First-principles data

Crystal & System & Method & Remark & Result \\
\hline
borosilicate glass with an atomic ratio B:Si = 4:15 (modeled as Si30B8O72) & reaction Si-O + H2 → Si-H + H-O of one molecule with one Si-O bond, attack on Si bonded to 4 O, cleaving one typical 1.63 Å bond to O that bridges 2 Si at 126° & PBE0-D3(BJ) on r2SCAN+rVV10 geometries & barely checked against measurements; the glass is a bond-switching model; probably about 0.2 eV too low, to judge by coupled cluster on molecules & transition-state energy (relative to the free gas and the empty glass) 2.60 eV; activation barrier (from the molecule's lowest state beside the bond) 2.68 eV \\
Si2N2O (amorphous) & reaction Si-N + HCl → Si-Cl + H-N of one molecule with one Si-N bond, lowest value found among bonds of this type & r2SCAN+rVV10 & barely checked against measurements; a learned potential made the glass; probably about 0.2 eV too low, to judge by coupled cluster on molecules; the molecule may have easier ways to react; the attacked bond doesn't fully break & transition-state energy (relative to the free gas and the empty glass) 0.37 eV \\